{"formula": "orthorhombic ZnGa2SnN4(100) slab", "sg": "Pmn21, no. 31", "xc": "DFT-r2SCAN", "E_surf [J/m^2]": 1.77}